First-principles data

When flake-C10 adsorbed on Mo(321) (flake-C10: two fused rings of six bare carbon atoms) is calculated with optB88-vdW//rev-vdW-DF2 (remark: the same calculation in rev-vdW-DF2 missed its lab check), the formation energy relative to CH4(g) and H2(g) is 13.48 eV.

When CHOH/Ru(0001) with 1.3 preadsorbed C6H5C2H5 per nm² (1.59 nm² cell, PhEt: ethylbenzene) is calculated with r2SCAN+rVV10//rev-vdW-DF2 (remark: the same calculation in rev-vdW-DF2 missed its lab check on clean surfaces; an adsorbed state may be short-lived), the reaction energy to form it from the gases CH4, H2O and H2 is 1.45 eV.

We ran DD-PBE0 on substitutional N at the O site in low-density amorphous InGaZnO4 (ρ = 5.53 g/cm³) (at an O site originally bonded to Zn at 1.82 Å, Ga at 1.90 Å, In at 2.21 Å, In at 2.49 Å, Fermi level at the conduction band minimum, against ½N2 and ½O2) (remark: a learned potential made the glass; not checked against measurements, and a related check on crystals missed; a single hole may be bound too weakly; one site in one model) and found that its defect formation energy E^f[X^q] for q = 0 is 4.71 eV.

We ran rev-vdW-DF2 on cyclo[C(CH2CH3)(SiH)CHCHCHCH] adsorbed on Ni-terminated δ-Ni2Si(100) (axes b < a < c) (remark: this method missed its lab check) and found that its reaction energy to form it from the gases CH4, SiH4 and H2 is 4.52 eV.

When AlCl2/Rh(111) is calculated with rev-vdW-DF2 (remark: this method missed its lab check; some starts fell apart, so it may be short-lived), the formation energy w.r.t. Al(s) + HCl(g) + H2(g) is -4.05 eV.

When CCHCH2CCCHCHC adsorbed on Ir(211) is calculated with r2SCAN+rVV10//rev-vdW-DF2 (remark: the same calculation in rev-vdW-DF2 missed its lab check), the formation energy relative to CH4(g) and H2(g) is 7.76 eV.

When CF3C(O)CC(CF)O adsorbed on θ-CuAl2(001) with Al termination is calculated with r2SCAN+rVV10//rev-vdW-DF2 (remark: the same calculation in rev-vdW-DF2 missed its lab check; the surface itself rearranges; some starts fell apart, so it may be short-lived), the formation energy relative to H2O(g), CH4(g), HF(g) and H2(g) is 8.18 eV.

We ran RPBE//rev-vdW-DF2 on CH3CHC(CH)CHCHCH adsorbed on the Si-terminated CoSi2(111) surface (remark: the same calculation in rev-vdW-DF2 missed its lab check) and found that its formation energy relative to CH4(g) and H2(g) is 9.14 eV.

When cyclo[CH2CH2CH2CH2CH2CH] adsorbed on Si-terminated C49-TiSi2(021) (axes a < c < b) is calculated with rev-vdW-DF2 (remark: this method missed its lab check), the formation energy relative to CH4(g) and H2(g) is 3.38 eV.